First-principles data

formula	space group	case	functional	workfunction [eV]
LaAu2In2	I4/mmm	(1 0 0) face, 6.5 Å film	vdW-DF2	3.7